Simulation summary

[DD-PBE0 on HSE06 geometries] diamond cubic silicon, hafnium in an interstitial position, charge +1, spin 3/2, about Td symmetry, nucleus: Si with 4 Si at 2.36 Å, 8.06 Å from the atom with the most spin, mean of 24 alike (remark: the isotropic part lacks core polarization): ²⁹Si Fermi contact term = -2.68 MHz, anisotropic part b of the silicon-29 hyperfine interaction (where A∥ = a + 2b) = -0.07 MHz
[PBEsol on HSE06 geometries] beta-Si3N4 [P63/m], Mg on Si's site next to O on N's site, charge 0, spin 1/2, on the N site with 3 Si at a mean 1.74 Å, about C1 symmetry, nucleus: Si with 4 N at 1.73 to 1.74 Å, 3.34 Å from the atom with the most spin (remark: the isotropic part lacks core polarization): ²⁹Si Fermi contact term = 4.29 MHz, anisotropic part b of the silicon-29 hyperfine interaction (where A∥ = a + 2b) = -0.39 MHz